Calculated properties

TaCu2KSe4 (space group Ama2)
functional: r2SCAN+rVV10
hole effective mass in the heaviest direction: 2.62 m₀
energy separation between the highest and second-highest valence bands at the VBM k-point: 0.68 eV
smallest vertical gap to the next band up among states near the conduction band edge: 0.00 eV
minimum VB1–VB2 splitting over states near the VBM: 0.01 eV

Nb2CaO4 (space group Pbcm)
functional: r2SCAN
hole effective mass in the heaviest direction: 1.29 m₀
energy separation between the highest and second-highest valence bands at the VBM k-point: 0.46 eV
smallest vertical gap to the next band up among states near the conduction band edge: 0.19 eV
minimum VB1–VB2 splitting over states near the VBM: 0.23 eV
abs(E_c↑ − E_c↓): 0.00 eV
depth of the highest opposite-spin valence state below the valence band maximum: 0.00 eV